Calculated properties

We ran r²SCAN on vacancy-ordered double perovskite Cs2RuBr6 and found that its highest spin magnetic moment among all atomic sites is 1.469 Bohr magnetons.
We ran r²SCAN on CaFe2I6 [No. 12] and found that its highest spin magnetic moment among all atomic sites is 3.578 Bohr magnetons.